DFT results

Task: estimate the PET-OMAD-S+D3(BJ) (machine-learned potential) result for Zn3Mg2SeTe4 in R3m.
Answer: VRH shear modulus G 15.75 GPa, Hill Young's modulus EH 42.69 GPa, elastic stiffness coefficient c11 76.83 GPa, elastic stiffness coefficient c12 38.44 GPa, elastic stiffness coefficient c13 32.83 GPa and elastic stiffness coefficient c33 80.22 GPa